{"compound": "IrNi5", "space_group": "Cmmm", "system": "-1.5% biaxial strain in the (010) plane", "method": "SevenNet-l3i5 (machine-learned potential)", "lowest zone-centre optic mode frequency (negative when imaginary) [cm^-1]": 131.2}
{"compound": "hcp iron", "space_group": "P6_3/mmc, hexagonal", "system": "-1.5% biaxial strain in the (11-20) plane", "method": "DFT-HSE06", "DOS near E_F (about ±0.2 eV) [states/eV per atom]": 0.768, "Fermi-surface average of v_F [10⁵ m/s]": 5.482, "E_strained − E_unstrained [meV per atom]": 8.965, "direction-averaged in-plane stress σ_ip (positive for tension) [GPa]": -11.39}
{"compound": "In4BiSb2Se", "space_group": "I-42m, tetragonal", "system": "+2% biaxial strain in the (100) plane", "method": "BEEF-vdW", "volume [Å³/atom]": 38.9}
{"compound": "In6N2P3As", "space_group": "P3m1, trigonal", "method": "MACE-MPA-0 (machine-learned potential)", "stiffness matrix element C44 [GPa]": 21.30, "ν_VRH": 0.333, "Vickers hardness H_V from an empirical formula [GPa]": 3.896, "longitudinal wave velocity of the polycrystalline aggregate [km s⁻¹]": 4.415, "transverse elastic wave velocity in the polycrystal [km s⁻¹]": 2.209, "θ_D from elastic constants [K]": 258.8}
{"compound": "ordered Mg0.5Cd0.25Hg0.25S0.25Se0.75", "space_group": "Amm2, orthorhombic", "method": "LAK", "conduction-band effective mass [mₑ]": 0.18}
{"compound": "Ta4Cr", "space_group": "R-3m, rhombohedral", "method": "MACE-MPA-0 (machine-learned potential)", "volume [Å³/atom]": 16.7}
{"compound": "MgHgBeS3", "space_group": "Imm2", "method": "DFT-HSE06", "computed electronic band gap [eV]": 2.59}
{"compound": "AlB3P2As2", "space_group": "P3m1", "system": "+1% biaxial strain in the (0001) plane", "method": "DFT (LDA)", "computed electronic band gap [eV]": 0.00}